Computed values

compound  symmetry  case  method  remark  result
AlLuO7Zr2  Imma  -  MACE-MPA-0 (machine-learned potential)  -  lowest optical phonon frequency at Γ (imaginary shown as negative) -353.1 cm-1
ordered Zn0.5Hg0.5Se0.5Te0.5  R3m  -  DFT (PBE)  -  ρ_calc 6.526 g/cm3; average nearest-neighbor distance ⟨d_NN⟩ 2.645 Å; cell length a 4.377 Å; cell length c 21.74 Å; mean Zn-site bond distance (CN = 4) 2.629 Å
ReS8Ti2W  P-6m2  -  PBE+D3(BJ)  -  cell length a 3.233 Å; cell length c 23.40 Å; ρ_calc 5.662 g/cm3; average nearest-neighbor distance ⟨d_NN⟩ 2.407 Å; shortest Ti–neighbor distance in the first coordination shell 2.399 Å; maximum first-shell bond length around titanium 2.418 Å
PbPtTh  P-62m  -  r2SCAN+rVV10  -  density of states within about 0.2 eV of the Fermi energy 0.534 states/eV per atom
InLiO  P4/mmm  -  DFT (PBEsol)  -  cell length a 2.983 Å; cell length c 4.461 Å; ρ_calc 5.762 g/cm3; average nearest-neighbor distance ⟨d_NN⟩ 2.150 Å; shortest In–neighbor distance in the first coordination shell 2.231 Å; maximum first-shell bond length around indium 2.231 Å
ordered Cd0.5Zn0.5S0.5Se0.5  Pmm2  +0.8% biaxial strain in the (001) plane  DFT (PBE)  -  cell length a 4.107 Å; unit cell dimension b 4.157 Å; cell length c 5.826 Å; ρ_calc 4.822 g/cm3; average nearest-neighbor distance ⟨d_NN⟩ 2.469 Å; shortest S–neighbor distance in the first coordination shell 2.407 Å
ordered In0.5Ga0.5S  P-6m2  -  PBE+D3(BJ)  -  atomic volume 23.9 Å^3/atom
AlC2GeSc4  P-6m2  -3% uniaxial strain along [0001]  DFT (PBE)  -  atomic volume 16.9 Å^3/atom
GeSc4Te7  P-3m1  +1.6% biaxial strain in the (0001) plane, other dimensions held  rev-vdW-DF2  -  average nearest-neighbor distance ⟨d_NN⟩ 2.905 Å; shortest Te–neighbor distance in the first coordination shell 2.850 Å; maximum first-shell bond length around tellurium 3.075 Å
Li5O9P2V  I4/mcm  -  PBE+U  -  magnetization M 0.12 μ_B/atom
ordered Hg0.5Cd0.5BaO2  P4/mmm  -  DFT (PBEsol)  -  E_form -1.65 eV/atom
Sc2ZnSnO6  P-6m2  -  RPBE  doubtful: it includes the strain energy of another functional's geometry  E_form -2.20 eV/atom